Calculated properties

trigonal Li-Cu compound LiCu₂ [P3̄m1, #164] by DFT (r2SCAN) → wavenumber of the lowest-lying optical phonon at the Brillouin zone centre (negative if imaginary) 85.42 1/cm
tetragonal W-Rh-Co compound WRhCo₂ [P4/mmm, #123] by PET-OMat-S (machine-learned potential) → wavenumber of the lowest-lying optical phonon at the Brillouin zone centre (negative if imaginary) 100.1 1/cm
trigonal Au-Cu-Sn compound AuCu₂Sn₃ [P3̄m1, #164] by PET-OMat-S (machine-learned potential) → wavenumber of the lowest-lying optical phonon at the Brillouin zone centre (negative if imaginary) 33.66 1/cm
hexagonal molybdenum niobium nitride Mo₂NbN₃ [P6̄, #174] by SevenNet-0 (machine-learned potential) → wavenumber of the lowest-lying optical phonon at the Brillouin zone centre (negative if imaginary) -85.19 1/cm
orthorhombic yttrium niobium silicide YNbSi₂ [Pmn2₁, #31] by PET-MAD-S 1.6 (machine-learned potential) → wavenumber of the lowest-lying optical phonon at the Brillouin zone centre (negative if imaginary) 124.2 1/cm
L10 iron platinum, under biaxial strain of +1.5% in the (001) plane by MEAM (force field) → wavenumber of the lowest-lying optical phonon at the Brillouin zone centre (negative if imaginary) 181.7 1/cm
orthorhombic barium cadmium mercury oxide Ba₂CdHgO₄ [Pmn2₁, #31] by MACE-MPA-0 (machine-learned potential) → wavenumber of the lowest-lying optical phonon at the Brillouin zone centre (negative if imaginary) 29.47 1/cm
rhombohedral diphosphorus triselenide [R3̄m, #166] by PBE+D3(BJ) → wavenumber of the lowest-lying optical phonon at the Brillouin zone centre (negative if imaginary) 15.87 1/cm